Computed values

Q: What does LDA give for Ir2CoPtGe4Si4 (P2/m) (remark: doubtful: it includes the strain energy of another functional's geometry)?
A: The energy of mixing from IrPtGe2Si2 and IrCoGe2Si2 in the R-3m structure is 5.045 meV/atom.